We ran PET-OMAD-S (machine-learned potential) on HfPbSi4N8 (Pm) and found that its cell volume per atom is 12.3 Å³ per atom. We ran rSCAN on In2SeS (R3m) and found that its theoretical band gap is 0.89 eV.